Ge₂InTe₃ [Immm, #71]
functional: rMS-RPBEl
remark: doubtful: it includes the strain energy of another functional's geometry
formation energy from the elements: -0.12 eV atom⁻¹